Simulation summary

With r2SCAN with a full core hole, we obtain for an O atom (neighbours Zn at 1.91 Å (which has 4 O), Zn at 1.96 Å (5 O), Zn at 1.99 Å (5 O), Zn at 2.07 Å (4 O)) in InGaZnO<sub>4</sub> (amorphous) (quenched, defect-free, sample ID 6, 1 eV broadening applied, energy calibrant: measured ZnO peak) (remark: such values missed their lab check; a learned potential made the glass) a leading-edge position of the O K-edge XAS at σ<sub>abs</sub> = 0.25 Mb of 532.01 eV, a normalized first moment of the O K-edge XAS spectrum over 528–548 eV of 538.70 eV, an E<sub>peak</sub> (O K-edge XAS, peak 1 of 3) of 535.1 eV, an O K-edge photoabsorption peak location (no. 2 of 3) of 540.2 eV and an oxygen K-edge NEXAFS peak position (3rd peak out of 3) of 542.3 eV.